Task: estimate the r2SCAN+rVV10 shifted to the HSE06 gap result for orthorhombic Cu1 Se2 Sn1 Te1 Y1 (space group Cmcm).
Answer: calculated onset above band gap 1.02 eV, onset of direct absorption at 10 per μm 2.15 eV, direct absorption at 589 nm 7.2 per μm and efficiency of an ideal solar cell 0.5 μm thick by direct absorption 11.5 %